Calculated properties

1. Al1 Bi2 Ga1 (R3m, rhombohedral), neutral Bi vacancy defect (next to 3 Al and 1 Ga), 28-site supercell: WC average DOS within approximately ±0.4 eV of the Fermi level 0.362 states/eV per atom
2. Ir1 Mg6 Zn1 (I4/mmm, tetragonal), Cd on the Zn site, 1 of 9 replaced: DFT-HSE06 average DOS within approximately ±0.4 eV of the Fermi level 0.256 states/eV per atom
3. Ir1 Si1 Ta1 (Pnma, orthorhombic), neutral Ir vacancy defect, 24-site supercell: vdW-DF-C09 average DOS within approximately ±0.4 eV of the Fermi level 0.404 states/eV per atom
4. CsCl-type cobalt aluminide, Ti on the Co site, 1 of 16 replaced: r2SCAN+rVV10 (remark: doubtful) average DOS within approximately ±0.4 eV of the Fermi level 0.391 states/eV per atom, spin polarization near the Fermi level 45.01 %, net spin magnetisation per cell 4.503 μB, maximum atom-resolved spin moment 0.784 μB
5. Mo1 S8 Ti2 W1 (Pmm2, orthorhombic), neutral Mo antisite on the Ti site (site 1 of 2), 24-site supercell: r2SCAN+SOC average DOS within approximately ±0.4 eV of the Fermi level 0.467 states/eV per atom
6. In4 Pd2 Rh1 (I4/mmm, tetragonal), neutral Rh antisite on the In site, 28-site supercell: vdW-DF-C09 average DOS within approximately ±0.4 eV of the Fermi level 0.465 states/eV per atom
7. C3 Cu2 S3 (P1̄, triclinic), Zn on the Cu site (site 3 of 3), 1 of 8 replaced: DFT-HSE06 (remark: doubtful: the average over energy may be far from the value at the Fermi level itself, and can even change the other way) average DOS within approximately ±0.4 eV of the Fermi level 0.110 states/eV per atom
8. NiRh2S4 (Fd-3m): optB88-vdW average DOS within approximately ±0.4 eV of the Fermi level 0.653 states/eV per atom
9. Nb7 Ti1 (I4/mmm, tetragonal), Zr on the Nb site (site 1 of 3), 1 of 28 replaced: DFT-r2SCAN average DOS within approximately ±0.4 eV of the Fermi level 1.473 states/eV per atom
10. Co3 In7 (Im3̄m, cubic): DFT-PBEsol average DOS within approximately ±0.4 eV of the Fermi level 0.934 states/eV per atom, spin polarization near the Fermi level -25.84 %, maximum atom-resolved spin moment 0.393 μB
11. Mo3 S3 Se5 Ta1 (P3m1, trigonal): rMS-RPBEl average DOS within approximately ±0.4 eV of the Fermi level 0.241 states/eV per atom
12. Hf2CrSi2 (P4/mbm): DFT-r2SCAN average DOS within approximately ±0.4 eV of the Fermi level 0.451 states/eV per atom
13. As1 Pb1 Sb1 Zn1 (I2₁2₁2₁, orthorhombic): DFT-HSE06 average DOS within approximately ±0.4 eV of the Fermi level 0.078 states/eV per atom
14. Mg3 Sn1 Zn2 (P4/mmm, tetragonal), neutral Zn vacancy defect, 54-site supercell: vdW-DF3-opt1 (remark: doubtful) average DOS within approximately ±0.4 eV of the Fermi level 0.343 states/eV per atom
15. BaScB2O6 (R-3): DFT-PBEsol average DOS within approximately ±0.4 eV of the Fermi level 0.476 states/eV per atom
16. Al3 Cu1 Ni1 Pd1 Zr3 (P6̄, hexagonal), neutral Pd antisite on the Al site, 27-site supercell: DFT-HSE06 average DOS within approximately ±0.4 eV of the Fermi level 0.538 states/eV per atom